| compound | space group | functional | plasma frequency along b [eV] | plasma frequency along c [eV] |
|---|---|---|---|---|
| V5Se4 | C2/m, #12 | r2SCAN | 0.20 | 0.27 |